Calculated properties

ZnAgPt6 (P4/mmm) / r2SCAN / d_NN(Pt–Pt) 2.74 Å / d_NN(Pt–Zn) 2.74 Å / d_NN(Pt–Ag) 2.78 Å
Ce3BaS6 (P2_1/m) / r2SCAN+rVV10 / d_NN(Ce–S) 2.74 Å / d_NN(Ba–S) 3.19 Å
ScHfZr2As4 (P2/m) / r2SCAN / d_NN(Hf–As) 2.70 Å / d_NN(Sc–As) 2.71 Å / d_NN(Zr–As) 2.73 Å
C14H16N2O4 (Pc) / r2SCAN+rVV10 / d_NN(H–O) 1.04 Å / d_NN(C–H) 1.08 Å / d_NN(C–O) 1.22 Å / d_NN(C–N) 1.34 Å / d_NN(C–C) 1.38 Å
Fe6O7F5 (C2) / r2SCAN+U / d_NN(Fe–O) 1.85 Å / d_NN(Fe–F) 1.98 Å
Ga2CuTi3 (P4/mmm) / r2SCAN / d_NN(Ti–Cu) 2.69 Å / d_NN(Ga–Ga) 2.79 Å / d_NN(Ti–Ti) 2.79 Å
Tl2BiScS4 (P2/m) / r2SCAN+rVV10 / d_NN(Sc–S) 2.62 Å / d_NN(Bi–S) 2.79 Å / d_NN(Tl–S) 3.11 Å
dirubidium acetylide (Rb2C2) (Pnma) / r2SCAN / d_NN(C–C) 1.26 Å / d_NN(Rb–C) 3.11 Å
U2Pd2In (P4/mbm) / r2SCAN / d_NN(Pd–Pd) 2.83 Å / d_NN(U–Pd) 2.88 Å / d_NN(Pd–In) 3.01 Å
C14H14AgClN4O4 (P-1) / r2SCAN+rVV10 / d_NN(C–H) 1.08 Å / d_NN(C–N) 1.33 Å / d_NN(C–C) 1.36 Å / d_NN(O–Cl) 1.45 Å / d_NN(Ag–N) 2.10 Å
CuZrLa (Cmcm) / r2SCAN / d_NN(Zr–Cu) 2.68 Å / d_NN(La–Cu) 3.11 Å
Cu2Na2F7 (Imma) / r2SCAN / d_NN(Cu–F) 1.90 Å / d_NN(Na–F) 2.20 Å
NbInSr2O6 (P2_1/c) / r2SCAN / d_NN(Nb–O) 1.99 Å / d_NN(In–O) 2.15 Å / d_NN(Sr–O) 2.52 Å
Yb2Cu3Te4O12Cl4 (P-1) / r2SCAN+rVV10 / d_NN(Te–O) 1.89 Å / d_NN(Cu–O) 1.92 Å / d_NN(Yb–O) 2.25 Å / d_NN(Cu–Cl) 2.26 Å
NiPt6Zn5 (Immm) / r2SCAN / d_NN(Pt–Zn) 2.61 Å / d_NN(Ni–Pt) 2.65 Å
MgNb4VO12 (P1) / r2SCAN+U / d_NN(Nb–O) 1.80 Å / d_NN(Mg–O) 1.98 Å / d_NN(V–O) 2.05 Å
Al2ZrSc (Pmma) / r2SCAN / d_NN(Al–Al) 2.72 Å / d_NN(Sc–Al) 2.99 Å / d_NN(Zr–Al) 2.99 Å
Na2MnGeCl6 (R3) / r2SCAN+U / d_NN(Mn–Cl) 2.48 Å / d_NN(Ge–Cl) 2.57 Å / d_NN(Na–Cl) 2.73 Å
Pt5Ba2Si (I4mm) / r2SCAN / d_NN(Pt–Si) 2.36 Å / d_NN(Ba–Pt) 3.00 Å
Zn3Cu2Mg4 (C2/m) / r2SCAN / d_NN(Cu–Zn) 2.51 Å / d_NN(Mg–Cu) 2.60 Å
BaFeSn3 (I4mm) / r2SCAN / d_NN(Fe–Sn) 2.62 Å / d_NN(Ba–Sn) 3.59 Å
C17H12ClN3O5 (P-1) / r2SCAN+rVV10 / d_NN(H–O) 0.97 Å / d_NN(H–N) 1.02 Å / d_NN(C–H) 1.08 Å / d_NN(C–N) 1.16 Å / d_NN(O–N) 1.22 Å / d_NN(C–O) 1.23 Å
HfMgSc2P4 (P2/m) / r2SCAN / d_NN(Hf–P) 2.63 Å / d_NN(Sc–P) 2.64 Å / d_NN(Mg–P) 2.66 Å
BiInMg2 (P4/mmm) / r2SCAN+rVV10 / d_NN(Mg–Bi) 3.21 Å / d_NN(Mg–In) 3.21 Å